Simulation summary

When the As + Sb system (two neutral atoms in free space) (energy: CM frame, scattering: classical, potential: repulsive part, state: lowest found) is calculated with scalar-relativistic PBE0 (remark: not checked against measurements), the transport cross-section σtr at E = 100 eV is 4.75 Å², the transport cross-section σtr at E = 300 eV is 3.02 Å², the transport cross-section σtr at E = 1000 eV is 1.70 Å² and the transport cross-section σtr at E = 3000 eV is 0.884 Å².
We ran scalar-relativistic LDA on the Cu + Ge system (two neutral atoms in free space) (energy: CM frame, scattering: classical, potential: repulsive part, state: lowest found) (remark: not checked against measurements) and found that its transport cross-section σtr at E = 100 eV is 3.54 Å², its transport cross-section σtr at E = 300 eV is 2.29 Å², its transport cross-section σtr at E = 1000 eV is 1.24 Å² and its transport cross-section σtr at E = 3000 eV is 0.629 Å².
We ran scalar-relativistic MP2 on the Sr + W system (two neutral atoms in free space) (energy: CM frame, scattering: classical, potential: repulsive part, state: lowest found) (remark: not checked against measurements; less sure, as one determinant describes the pair poorly) and found that its transport cross-section σtr at E = 100 eV is 4.99 Å², its transport cross-section σtr at E = 300 eV is 3.24 Å² and its transport cross-section σtr at E = 1000 eV is 1.85 Å².
We ran scalar-relativistic Hartree-Fock on the H + Sr system (two neutral atoms in free space) (energy: CM frame, scattering: classical, potential: repulsive part, state: lowest found) (remark: not checked against measurements) and found that its transport cross-section σtr at E = 100 eV is 1.14 Å², its transport cross-section σtr at E = 300 eV is 0.483 Å², its transport cross-section σtr at E = 1000 eV is 0.157 Å² and its transport cross-section σtr at E = 3000 eV is 0.0494 Å².